PBE+D3(BJ) gives a 2D slab of t-barium tetrafluorostannate (2 ML) an ionization potential of 5.57 eV.

HSE06@PBE gives a (11-20)-oriented surface of GaAlO3 (gallium aluminum oxide) (space group R3c, No. 161) (film thickness 7.4 Å) an ionization potential of 8.39 eV.

LAK predicts that tantala(010) surface (space group Cmmm, No. 65) (film thickness 6.5 Å) has an ionization potential of 5.90 eV.

PBEsol+D3(BJ) gives SeTe5(100) surface (space group P2, No. 3) (film thickness 5.8 Å) an ionization potential of 5.23 eV.

DFT-LDA predicts that CdS2SeZn2(100) surface (space group I-4m2, No. 119) (film thickness 9.9 Å) has an ionization potential of 5.84 eV.

Experiment gives GaP (F-43m) an ionisation energy of 5.86 eV. RPBE+D3 gives wurtzite gallium phosphide(11-20) surface (film thickness 7.7 Å) an ionization potential of 5.42 eV.

PW91 predicts that CuPt-ordered In0.5Ga0.5P(11-20) surface (space group R3m, No. 160) (film thickness 8.1 Å) has an ionization potential of 5.20 eV.

As measured, AlN (P63mc) has an ionisation energy of 9.5 eV (air-exposed epitaxial film, unchanged after sputter and anneal, synchrotron ARUPS). RPBE predicts that zincblende aluminum nitride(110) surface (film thickness 6.2 Å) has an ionization potential of 5.60 eV.

DFT-LDA predicts that a 2D slab of tetragonal lead(II) oxide (1 ML) has an ionization potential of 4.96 eV.

DFT (PBEsol) gives ordered Al0.75Ga0.25P(010) surface (space group Cm, No. 8) (film thickness 3.9 Å) an ionization potential of 5.95 eV.

HSE06@PBE predicts that a (0001) film of In2O3 (about 10 Å thick) has an ionization potential of 7.73 eV.

DFT (PBEsol) gives monoclinic hafnia(001) surface (space group P21/c, No. 14) (film thickness 7.9 Å) (remark: doubtful: a label or description may not fit the structure that was computed) an ionization potential of 7.23 eV.

DFT-LDA predicts that BInP2(11-20) surface (space group R3m, No. 160) (film thickness 7.2 Å) has an ionization potential of 5.21 eV.

PBEsol+D3 gives rutile-type calcium bromide(001) surface (space group P42/mnm, No. 136) (film thickness 11.0 Å) an ionization potential of 6.33 eV.

HSE06@PBE gives a slab model of the (010) surface of indium(I) iodide (around 12 Å in thickness) an ionization potential of 4.79 eV.

DFT (PBEsol) predicts that a 2D slab of bismuth(III) selenide has an ionization potential of 5.93 eV.

DFT (PBEsol) predicts that the (100) surface of LiSbF2Br2 (space group Pmn21) (5.9 Å film) has an ionization potential of 6.04 eV.

DFT (PBEsol) predicts that the (100) surface of SnSiO4 (space group Pmn21) (5.9 Å film) has an ionization potential of 7.54 eV.

In experiments on CsAu (Pm-3m), the ionisation energy is 4 eV (photoemission threshold). DFT (PBEsol) gives CsCl-type cesium auride(110) surface (film thickness 15.5 Å) an ionization potential of 3.86 eV.

r2SCAN meta-GGA gives ordered Hf0.5Ti0.5O2(100) surface (space group Pmma, No. 51) (film thickness 3.9 Å) an ionization potential of 7.40 eV.

PBE0@PBE predicts that a (010)-oriented surface of RbYCdAs2 (rubidium yttrium cadmium arsenide) (space group Cmc21, No. 36) (film thickness 22.5 Å) has an ionization potential of 4.17 eV.

PBE+D3(BJ) predicts that a sheet of Sn2S3Se (space group Cm) (1 layer) (remark: doubtful) has an ionization potential of 6.23 eV.

r2SCAN meta-GGA gives the (11-20) surface of ScGaN2 (space group P3m1) (5.0 Å film) an ionization potential of 4.55 eV.

HSE06@PBE gives zinc germanate(110) surface (space group I-42d, No. 122) (film thickness 12.6 Å) an ionization potential of 8.99 eV.